| compound | symmetry | case | method | result |
|---|---|---|---|---|
| orthorhombic nickel germanide | - | -2% (001) biaxial strain | rMS-RPBEl | density of states within about 0.2 eV of the Fermi energy 0.344 states/eV per atom |
| V6CoSe2 | P-62m | - | AM05 | density of states within about 0.2 eV of the Fermi energy 1.109 states/eV per atom |
| orthorhombic Y₂PtAl | Amm2, No. 38 | - | DFT (PBEsol) | density of states within about 0.2 eV of the Fermi energy 0.941 states/eV per atom; mean carrier speed at the Fermi energy 2.365 10⁵ m/s; modulus of rigidity (Hill average) 22.69 GPa; Young's modulus (Voigt–Reuss–Hill average) 62.41 GPa; Drude plasma energy ħω_p averaged over directions 2.637 eV; orientationally averaged ρλ figure of merit 20.67 10⁻¹⁶ Ω m² |
| RbLiHgF6 | P312 | - | AM05 | density of states within about 0.2 eV of the Fermi energy 1.115 states/eV per atom |